Calculated properties

[r²SCAN+rVV10] hydroxylated α-cristobalite SiO₂(101) (single silanols, 4.9 OH/nm²), band of the bend of CH bonded to two C and Ru (mixed with the Si-O stretch of OH bonded to Ru and Si; the 5th highest in wavenumber of 5 such; 6 modes per cell) at the reacting site after the step O-H* + RuCp2 → O-Ru(C5H5)* + CpH, 1.6 nm² cell (remark: not checked against measurements; the product may have lower forms): infrared intensity per cell for polarization perpendicular to the surface = 29 km/mol